Calculated properties

compound, symmetry, case, method, remark, me* [m_0]
ZrSnGeSiO8, "Pm, no. 6", (2+2) SL, DFT (PBEsol), -, 0.35
ordered WSe0.25Te1.75, "Pm, no. 6", -, DFT (PBE), doubtful, 0.46